Calculated properties

PW6B95-D3(BJ)//ωB97X-D3(BJ) run on the gas-phase addition MoO2I2 + SiH2Cl2 → MoO(SiH2ClO)ClI2 (remark: not checked against measurements) finished: reaction enthalpy at 298 K = -26.5 kJ/mol
optB88-vdW//rev-vdW-DF2 run on reaction cyclo[CH(SiCl)CHCHCHCH]* → (Cp)* + SiCl* on Si-terminated Mo3Si(110) (remark: the same calculation in rev-vdW-DF2 missed its lab check; the barrier may be far too high, as the path may not begin at the reactant's lowest pose) finished: activation barrier from the adsorbed reactant = 0.62 eV
ωB97M-V//PBE0-D3(BJ) run on gas-phase reaction AgMe → Ag + Me (remark: may be wrong, to judge by measurements) finished: bond dissociation enthalpy at 298 K = 186.8 kJ/mol, Gibbs energy of reaction at 298 K and 1 bar = 153 kJ/mol, Gibbs energy of reaction at 500 K and 1 bar = 129 kJ/mol, Gibbs energy of reaction at 700 K and 1 bar = 106 kJ/mol
rev-vdW-DF2 run on bond scission step SiI3OCH(CH2N(CH3)2)(CH3)* → SiI2OCH(CH2N(CH3)2)(CH3)* + I* on the Si termination of NiSi2(111) (remark: this method missed its lab check) finished: activation barrier from the adsorbed reactant = 0.23 eV, energy of the transition state relative to the gas-phase reactant = -1.14 eV
ωB97M-V//ωB97X-D3(BJ) run on gas-phase dissociation In(NMe3)⁺ → In + NMe3⁺ (remark: not checked against measurements) finished: dissociation energy at 0 K = 3.33 eV
r²SCAN+rVV10 run on 2H-molybdenum(IV) selenide (space group P63/mmc, #194), Cr incorporated on the Mo sublattice finished: unpaired electrons (charge -1) = 1, local moment on the Cr atom (charge -1, in its PAW sphere) = 1.89 μB
r²SCAN-D4/SMD//B3LYP-D4 with no outer waters run on the aqueous equilibrium [Pb(H2O)6]²⁺ + C6H5O7³⁻ ⇌ [Pb(C6H5O7)(H2O)2]⁻ + 4 H2O, ligand, in any protonation state: citrate (remark: the same calculation in ωB97M-V/SMD missed its lab check; the method's mean absolute error on like measurements is 8.8 log units) finished: log10 of the binding constant at 25 °C = 20.5
harmonic transition-state theory on optB88-vdW//rev-vdW-DF2 run on surface reaction H2_ads → 2 H_ads at the Co/Si-terminated (100) surface of CoSi (remark: the same calculation in rev-vdW-DF2 missed its lab check on barriers) finished: log10 of the forward rate constant in s⁻¹ (200 °C) = 9.2, log10 of the forward rate constant in s⁻¹ (300 °C) = 9.9, log10 of the forward rate constant in s⁻¹ (400 °C) = 10.4, log10 of the backward rate constant in s⁻¹ (300 °C, per site at unit coverages) = 11.6, log10 of the reaction probability per collision from the gas (300 °C) = -0.5
ωB97X-D3(BJ) run on TaF4 + HF abstraction channel of the gas-phase H + TaF5 reaction finished: activation entropy at 298 K and 1 bar (from separated reactants, doublet path) = -89.2 J/(mol K), zero-point contribution to the activation enthalpy (from separated reactants, doublet path) = 11.6 kJ/mol
DFT (r2SCAN) run on amorphous 3:1:2 indium-gallium-zinc oxide, O atom (neighbours Ga at 1.87 Å (which has 4 O), In at 2.17 Å (5 O), In at 2.17 Å (5 O); 2.91 Å from the defect) at an O vacancy (charge +2; the missing O was bonded to 1 In, 1 Ga and 2 Zn; nearest metals Zn at 2.3 Å, In at 2.7 Å, Zn at 2.7 Å, Ga at 2.9 Å and Ga at 3.3 Å) (remark: such values missed their lab check; a learned potential made the glass) finished: quadrupole coupling C_Q of ¹⁷O = 3.81 MHz, field-gradient asymmetry η = 0.37
CCSD(T)//ωB97X-D3(BJ) run on the gas-phase ion-pair formation e⁻ + SiHF3 → SiHF2⁺ + F⁻ + e⁻ (remark: not checked against measurements) finished: thermochemical threshold energy at 0 K = 12.07 eV
rev-vdW-DF2//r²SCAN+rVV10 run on bare W(110) surface, reaction Zr(NMe2)4 → C8H23N4Zr* + H* (by C-H scission; Zr(NMe2)4 = tetrakis(dimethylamido)zirconium) at a full inhibitor layer of bis(dimethylamino)dimethylsilane (bound by SiMe2(NMe2)2 → SiC4H12N* + C2H6N*; 1.3 per nm²), less one molecule per cell,, 1.48 nm² cell (remark: not checked against measurements; its electronic state is in doubt) finished: transition-state energy (relative to the separated reactants) = -1.72 eV, activation barrier (from the adsorbed state) = 0.34 eV, shift of the transition-state energy by the inhibitor (inhibited less uninhibited surface, each at its best site) = 1.49 eV, reaction energy (from the separated reactants to the adsorbed products) = -2.68 eV
r²SCAN with a full core hole run on low-density amorphous InGaZnO4 (5.24 g/cm³), O atom (neighbours Ga at 1.83 Å (which has 4 O), Ga at 1.83 Å (4 O), Zn at 2.03 Å (4 O)), defect-free, quenched sample 4, 1 eV broadening, energy scale calibrated to ZnO's measured peak (remark: such values missed their lab check; a learned potential made the glass) finished: onset of the O K-edge absorption (where the cross-section reaches 0.25 Mb) = 532.26 eV, centroid of the O K-edge absorption (over 528 to 548 eV) = 538.77 eV, peak energy of the O K-edge absorption (the only peak) = 535.6 eV
DFT (LDA) run on polar orthorhombic (Pca21) HfO2 with uncompensated vacancies on 3.12% of the O sites, stress-free, Hf32O62 cell, uniform polarization reversal through the tetragonal structure (remark: the same calculation in r2SCAN+rVV10 missed its lab check; real films switch at far lower fields) finished: intrinsic coercive field from the path's steepest slope (forward) = 19.0 MV/cm, intrinsic coercive field from the path's steepest slope (backward) = 19.0 MV/cm
r²SCAN-D4//ωB97X-D3(BJ) run on reactant complex of the gas-phase protolysis Ni(acac)2 + N2H4 → Ni(NH2NH)(acac) + Hacac, triplet; Hacac: acetylacetone (enol), acac: acetylacetonate (remark: not checked against measurements; a ground state's spin is unsure) finished: enthalpy at 298 K relative to the separated reactants = -88.4 kJ/mol
hybrid DFT (HSE06) run on RhGa3 (space group P42/mnm, #136), r2SCAN structure finished: mean Fermi velocity = 4.92 ×10⁵ m/s